Calculations on the carbon–calcium complex (C_O–Ca_Al) in alpha-Al2O3 (charge +1, atom: Al with 3 O at 1.72 to 1.75 Å and 1 C at 1.93 Å, 1.9 Å from the defect) with DFT (r2SCAN) yield a Bader charge of Al (ground state) of 2.44 e and a change in the Bader charge of Al (from the perfect crystal) of -0.07 e. Calculations on a surface Al atom (bonded to F and 3 N; 1.7 Å below the adsorbate-free surface's top heavy atom; one of 3 alike) beside intact adsorbed ZnEt2 on F-covered AlN(0001) (3 F per 4 topmost Al) (coverage 1.00 per nm²) with r²SCAN on r²SCAN+rVV10 geometries (remark: the slab has an unscreened polarization field; at best metastable, as a reacted form is lower; a bond of the surface opens) yield a Bader charge of Al (ground state) of 2.43 e, a Bader charge of Al (with the core hole, counting its charge) of 2.78 e and a range of the initial-state Al 2p3/2 shifts over the like atoms (highest less lowest) of 0.24 eV.